Computed values

DFT (LDA) run on Ti₂Bi(100) surface (I4/mmm, no. 139), thickness t = 10.2 Å (remark: doubtful: it includes the strain energy of another functional's geometry) finished: surface energy γ = 1.54 J/m^2